Crystal; Symmetry; experiment; Functional; Mean electronic relative permittivity; Long-wavelength refractive index (mean over directions)
B-Ta₂O₅; -; Ta2O5 (phase not stated): electronic permittivity = 4.84 (refractive index squared), refractive index = 2.28 (at 400 nm); N12; 5.530; 2.352
Rb2Be2Br5Cl; Cm; -; r²SCAN; 2.685; 1.639